At the DFT-HSE06 level, Sr2NbO4 in I4/mmm (under 10 GPa pressure) (remark: without LO-TO splitting) shows a highest zone-center phonon of 703 cm⁻¹. At the DFT-r2SCAN level, Be3Zn2O5 in R3m (remark: without LO-TO splitting) shows a highest zone-center phonon of 1044 cm⁻¹.